Simulation summary

Formula  Case  Functional  Result
entrance-channel complex of the gas-phase Rh(CH2CHCH2)3 + Al(C2H5)3 → Rh(CH2CHCH2)2(C2H5) + Al(CH2CHCH2)(C2H5)2 exchange reaction  calculated as a singlet  ωB97X-D3(BJ)  Al-C internuclear distance for the bond formed in going from reactants to products 2.82 Å; Mayer bond order for the aluminum–carbon bond established in the course of the reaction 0.12
gaseous AlH(CH3)Cl  -  PBE0-D3(BJ)  aluminum-carbon bond length (central atom to ligand atom) 1.936 Å; aluminum-chlorine bond length (central atom to ligand atom) 2.105 Å; aluminum-hydrogen bond length (central atom to ligand atom) 1.577 Å; IAO charge on the central Al 0.99 e; partial atomic charge of the central Al by Bader partitioning 2.29 e
transition state of the gas-phase ligand exchange Pt(MeCp)(CH3)3 + Al(CH3)2Cl → Pt(MeCp)(CH3)2Cl + Al(CH3)3  singlet pathway, elementary step 2 of 2  ωB97X-D3(BJ)  Al-C internuclear distance for the bond formed in going from reactants to products 1.98 Å; Mayer bond order for the aluminum–carbon bond established in the course of the reaction 1.05
the gas-phase reaction Al(CH3)3 + HOSiH2OSiH2OH → Al(OSiH2OSiH2OH)(CH3)2 + CH4  second reactant: a molecular model of a pair of neighbouring silanols; surface modeled: silica  ωB97X-D3(BJ)  Al–C interatomic distance for the bond that reacts in the first reactant 1.96 Å; MBO of the reacting Al–C bond in reactant 1 1.05; Hirshfeld partial charge on the Al atom of the first reactant 0.59 e; H-O distance (shorter reacting bond in the second reactant) 0.96 Å; H-O Mayer bond order (shorter reacting bond in the second reactant) 0.94; H-O distance (longer reacting bond in the second reactant) 0.97 Å